DFT results

With RPBE//PBE0-D3(BJ), we obtain for the gas-phase reaction NbCl3 → NbCl2 + Cl (remark: not checked against measurements) a ΔH_rxn at 298 K of 409.7 kJ mol⁻¹.
Calculations on gas-phase ligand exchange between Co(CH2CHCH2)(CO)3 and BH3 to form CoH(CO)3 and BH2CH2CHCH2 with PBE0-D3(BJ)//ωB97X-D3(BJ) (remark: not checked against measurements) yield a heat of reaction ΔH at 298 K of 41.1 kJ mol⁻¹.
With RPBE//PBE0-D3(BJ), we obtain for the gas-phase reaction CH3CH(CH3)NCHCHNH → CH3CHNCHCHNH + CH3 a ΔH_rxn at 298 K of 245.1 kJ mol⁻¹.
With r²SCAN-D4//PBE0-D3(BJ), we obtain for the gas-phase reaction CH3N(CH3)CHO → HN(CH3)2 + CO (remark: not checked against measurements) a ΔH_rxn at 298 K of 106.8 kJ mol⁻¹.
Calculations on the gas-phase reaction Al(CH3)3 + cyclo[OSiH2OSiH2] → Al(OSiH2OSiH2CH3)(CH3)2 (second reactant: a molecular model of a siloxane ring of two Si; surface modeled: silica) with PBE0-D3(BJ)//ωB97X-D3(BJ) (remark: not checked against measurements; the new group bends back onto the metal, which a surface may not allow) yield a heat of reaction ΔH at 298 K of -200.9 kJ mol⁻¹.
With r²SCAN+rVV10//PBE0-D3(BJ), we obtain for the gas-phase reaction Al(EtCp)(CH3)2 → Al(cyclo[C(CH2)CHCHCHCH])(CH3)2 + CH3 (remark: not checked against measurements) a ΔH_rxn at 298 K of 276.8 kJ mol⁻¹.
Calculations on the gas-phase reaction CH2ICHO → CH2CO + HI with ωB97M(2)//PBE0-D3(BJ) (remark: not checked against measurements) yield a ΔH_rxn at 298 K of 56.4 kJ mol⁻¹.
With r²SCAN-D4//ωB97X-D3(BJ), we obtain for gas-phase ligand exchange between MoO2I2 and AlH(CH3)2 to form MoH(O)2I and Al(CH3)2I (remark: not checked against measurements) a heat of reaction ΔH at 298 K of -20.1 kJ mol⁻¹.